Formula, Symmetry, Case, Theory, Remark, Result
rhombohedral ordered In0.5Al0.5ScS3, R3, -, LDA, -, harmonic mean of the directional hole effective masses 1.214 m_e
monoclinic AlBGaN3, Cm, -, LDA, -, harmonic mean of the directional hole effective masses 0.830 m_e
orthorhombic ordered PbS0.25Se0.25Te0.5, Pmm2, -, r2SCAN, -, harmonic mean of the directional hole effective masses 0.125 m_e
rhombohedral ordered Ga0.6Al0.4N, R3m, -, r2SCAN+D4, -, harmonic mean of the directional hole effective masses 0.584 m_e
trigonal Cu2InO4Sc, P-3m1, -, PBEsol, doubtful, harmonic mean of the directional hole effective masses 2.162 m_e
tetragonal BiNa3O4, I-42m, -, PBE, doubtful, harmonic mean of the directional hole effective masses 6.101 m_e
rhombohedral Al2O6PbZr, R32, -, PBE, -, harmonic mean of the directional hole effective masses 1.252 m_e
monoclinic ordered InP0.2As0.8, Cm, -, r2SCAN, doubtful: the gap is so narrow that the bands may be inverted, harmonic mean of the directional hole effective masses 0.052 m_e
Sr3ZrSn2O9, P-3m1, -, PBE, doubtful, harmonic mean of the directional hole effective masses 1.185 m_e
rhombohedral ordered Sc0.75In0.25N, R-3m, +3.6% axial strain in the [1-100] direction, PBE, -, harmonic mean of the directional hole effective masses 0.404 m_e; total energy per atom referenced to zero strain 14.60 meV atom⁻¹; axial stress under uniaxial loading (tensile positive) 10.76 GPa
cubic SrTiO3, Pm-3m, -1.5% biaxial strain in the (111) plane, GLLB-SC, doubtful, harmonic mean of the directional hole effective masses 1.452 m_e
platinum diselenide, -, atomically thin sheet, r2SCAN, -, harmonic mean of the directional hole effective masses 2.895 m_e